First-principles data

gaseous FeBr2 by PBE0-D3(BJ) => R(Fe-Br), central atom-ligand 2.271 Å, partial charge on the central Fe from IAO population analysis 1.18 e, q$_{Bader}$(Fe), central atom 1.17 e